Crystal  Space group  Method  Remark  ΔE_mix vs. P4/mmm SrAg3Ga4 and P4/mmm SrAu3Ga4 [meV/atom]
Sr2Ag3Au3Ga8  Immm  DFT-r2SCAN  doubtful: it includes the strain energy of another functional's geometry  -1.738